Calculated properties

compound; space group; functional; result
TiTaRuCu; No. 99; PET-OMat-S (machine-learned potential); lowest zone-center optical phonon frequency (negative if imaginary) 117.1 cm^-1
MgC6; No. 191; PET-OMat-S (machine-learned potential); ΔHf 0.1 eV/atom